First-principles data

Within r2SCAN meta-GGA, amorphous Ta<sub>0.51</sub>Ti<sub>0.49</sub>O<sub>2.25</sub> (remark: a learned potential made the glass) is found to have a static dielectric constant of 23.119.